Calculated properties

Formula; Space group; Functional; Computed E_gap [eV]
Co2O(PO4); P4122, tetragonal; r2SCAN+U; 1.09
vanadium tetrafluoride (VF4); P21/c, monoclinic; r2SCAN meta-GGA; 1.54